Simulation summary

Within r2SCAN, Al₃IrZr₂ [P6₃/mmc, No. 194] is found to have an E_form of -0.84 eV/atom.